DFT results

When Ce at the In position in ordered In$_{0.125}$Al$_{0.875}$N (No. 8) (an ordered alloy) is calculated with DD-RSH-CAM (remark: this charge state isn't settled), the minimum Ce–N interatomic distance in charge state +2 is 2.09 Å and the displacement of Ce from the lattice site in charge state +2 is 0.13 Å.